Calculated properties

| Crystal | Space group | Case | Functional | Remark | Result |
|---|---|---|---|---|---|
| ZrWCoSi2 (zirconium tungsten cobalt silicide) | I-4m2 | -1.5% (001) biaxial strain | DFT-PBEsol | - | DOS near EF (about ±0.2 eV) 0.808 states/eV per atom; spin polarisation near the Fermi level -30.68 %; largest local spin magnetic moment μ_spin 0.932 Bohr magnetons; E_strain 5.579 meV/atom; avg. in-plane stress (+ = tension) -4.165 GPa |
| V2Cu intermetallic | Fmmm | +2.4% (001) biaxial strain | MACE-MPA-0 (machine-learned potential) | - | volume 13 Å3/atom |
| ZnNiN | P4/mmm | - | vdW-DF2 | doubtful: the average over energy may be far from the value at the Fermi level itself, and can even change the other way | DOS near EF (about ±0.2 eV) 0.861 states/eV per atom |
| FeCo2Ga3 intermetallic | P4/mmm | - | PET-OMat-S (machine-learned potential) | - | Voigt–Reuss–Hill shear modulus 73.43 GPa; E_Hill 193.2 GPa; single-crystal elastic constant C11 230.8 GPa; single-crystal elastic constant C12 151.7 GPa; single-crystal elastic constant C13 140.5 GPa; single-crystal elastic constant C33 243.3 GPa |